{"formula": "Mg2HfSnO6", "sg": "R3", "case": "lutetium atom occupying a hafnium lattice site, 1 in 4", "xc": "r2SCAN meta-GGA", "lattice constant a [Å]": 5.263, "lattice constant c [Å]": 14.19, "change in volume per atom [%]": 0.875}
{"formula": "SrHf14Si9", "sg": "C2/m", "case": "middle pair", "xc": "HISS", "remark": "doubtful: it includes the strain energy of another functional's geometry", "interaction energy of the pair (negative for attraction) [eV]": 0.066}
{"formula": "MnFeB3", "sg": "Cmcm", "case": "(001) surface plane, 10.3 Å film", "xc": "r2SCAN meta-GGA", "net magnetic moment [μB per atom]": 0.82}
{"formula": "Zr2Ni2P3", "sg": "P-1", "case": "iron atom occupying a nickel lattice site (site 1 of 2), 1 in 8", "xc": "GGA-PBEsol", "density of states within about 0.4 eV of the Fermi level [states/eV per atom]": 0.486}